Calculated properties

formula; symmetry; system; method; remark; result
GaMnMg2N4; Pmn21, #31; neutral vacant nitrogen site (Va_{N}) (site 2 of 3), supercell size: 32 atoms; PBEsol+DMFT; -; "largest lasting moment of a d shell in the paramagnet 2.885 μB; largest instantaneous moment of a d shell 3.159 μB"
α-GaN; -; nickel-for-gallium substitution (Ni_{Ga}), 1/18 substitution; PBEsol+DMFT; -; "largest lasting moment of a d shell in the paramagnet 2.587 μB; largest instantaneous moment of a d shell 2.652 μB"
PdPt4Co; P4/mmm, #123; (1 1 0) facet, t_film = 5.8 Å; PBEsol+DMFT; -; "largest lasting moment of a d shell in the paramagnet 1.832 μB; largest instantaneous moment of a d shell 2.002 μB"
Ir4MnLa2As3; C222, #21; -; PBEsol+DMFT; not the ground state; "largest lasting moment of a d shell in the paramagnet 3.461 μB; largest instantaneous moment of a d shell 3.642 μB"
Mo4W3Ta4; C2/m, #12; (1 1 0) facet, t_film = 8.9 Å; PBEsol+DMFT; -; "largest lasting moment of a d shell in the paramagnet 0.115 μB; largest instantaneous moment of a d shell 1.797 μB; mass enhancement of the quasiparticles 1.043"
B2 NiMn; Pm-3m; Zn substituting for Mn, 25% Zn; PBEsol+DMFT; -; "largest lasting moment of a d shell in the paramagnet 3.522 μB; largest instantaneous moment of a d shell 3.672 μB"
CrPt5P; P4/mmm; neutral Cr vacancy, 28-atom cell; PBEsol+DMFT; -; "largest lasting moment of a d shell in the paramagnet 3.569 μB; largest instantaneous moment of a d shell 3.796 μB"
TiPdIn; P-62m; (10-10) surface, 4.4 Å film; PBEsol+DMFT; -; "largest lasting moment of a d shell in the paramagnet 0.557 μB; largest instantaneous moment of a d shell 1.741 μB; mass enhancement of the quasiparticles 1.424"
NbTiPb2O6; Fm-3m, #225; indium-for-lead substitution (In_{Pb}), 1/8 substitution; PBEsol+DMFT; -; "largest lasting moment of a d shell in the paramagnet 0.159 μB; largest instantaneous moment of a d shell 1.415 μB"
delafossite CoPdO2; -; rhodium-for-palladium substitution (Rh_{Pd}), dopant: Rh, 14.3%; PBEsol+DMFT; -; "largest lasting moment of a d shell in the paramagnet 0.287 μB; largest instantaneous moment of a d shell 1.374 μB"
CuMnSeTe; Cm; neutral Mn-on-Cu antisite, 32-atom cell; PBEsol+DMFT; -; "largest lasting moment of a d shell in the paramagnet 4.239 μB; largest instantaneous moment of a d shell 4.306 μB"
Al2InNi3; P4/mmm, #123; -; PBEsol+DMFT; -; "largest lasting moment of a d shell in the paramagnet 0.044 μB; largest instantaneous moment of a d shell 0.942 μB; mass enhancement of the quasiparticles 1.173"